Simulation summary

With r2SCAN, we obtain for the (110) surface of V2FeGa [Ama2] (7.5 Å film) a work function Φ of 4.38 eV.
With r2SCAN+SOC, we obtain for the (010) facet of Y-Cu-In compound Y₄CuIn [P2₁/m] (thickness t = 10.4 Å) a work function Φ of 2.59 eV.
With HISS, we obtain for the (110) surface of Sc6S5 [C2/m] (5.2 Å film) a work function Φ of 2.89 eV.
With PBEsol, we obtain for a thin film exposing the (010) face of yttrium iridium germanide (Y₂IrGe) (thickness: approx. 8 Å, indexing: ordered cell) a work function Φ of 3.62 eV.
Calculations on the (100) facet of calcium platinum germanide (CaPtGe) [Imm2] (thickness t = 6.5 Å) with r2SCAN yield a work function Φ of 3.66 eV.
With vdW-DF-C09, we obtain for the (11-20) surface of RhCo3Ni2 [P3m1] (6.3 Å film) a work function Φ of 4.31 eV.
Calculations on a thin film exposing the (110) face of Nb-Mo compound Nb₈Mo (thickness ~14 Å, Ti replacing the outermost Nb atoms) with PBEsol yield a work function Φ of 4.10 eV.
With r2SCAN+rVV10, we obtain for a 2D sheet of InVCGe [R3m] (2 ML) (remark: doubtful) a work function Φ of 3.97 eV.